First-principles data

We ran PBEsol on HSE06 geometries on Pt incorporated on the Al sublattice (PtAl) in 2H-AlN (charge +1, spin 1, about C3v symmetry, nucleus: N with 3 Al at 1.94 Å and 1 Pt at 2.03 Å, 2.03 Å from the atom with the most spin) and found that its isotropic ¹⁴N hyperfine coupling a is 0.28 MHz, its axial ¹⁴N hyperfine coupling b (A∥ = a + 2b) is -0.79 MHz, its quadrupole coupling eQVzz/h of ¹⁴N is 4.43 MHz and its net spin on the atom (in its Voronoi cell) is 0.054 electrons.
We ran hybrid DFT (HSE06) on Co incorporated on the B sublattice (CoB) in zinc-blende BN (charge -1, spin 3/2, about Td symmetry, nucleus: N with 3 B at 1.50 Å and 1 Co at 1.82 Å, 1.82 Å from the atom with the most spin, mean of 4 alike) and found that its isotropic ¹⁴N hyperfine coupling a is 1.74 MHz, its axial ¹⁴N hyperfine coupling b (A∥ = a + 2b) is 1.59 MHz, its quadrupole coupling eQVzz/h of ¹⁴N is -2.18 MHz, its field-gradient asymmetry η is 0.00, its net spin on the atom (in its Voronoi cell) is 0.084 electrons and its net s spin on the atom (in its PAW sphere) is 0.002 electrons.
We ran PBEsol on HSE06 geometries on F on N's site next to Li on Ga's site in wurtzite GaN [P63mc] (charge +1, spin 1/2, about Cs symmetry, nucleus: N with 3 Ga at 1.94 to 1.95 Å and 1 Li at 2.37 Å, with the most spin) and found that its isotropic ¹⁴N hyperfine coupling a is 14.8 MHz, its axial ¹⁴N hyperfine coupling b (A∥ = a + 2b) is 22.3 MHz, its quadrupole coupling eQVzz/h of ¹⁴N is 1.81 MHz and its net spin on the atom (in its Voronoi cell) is 0.486 electrons.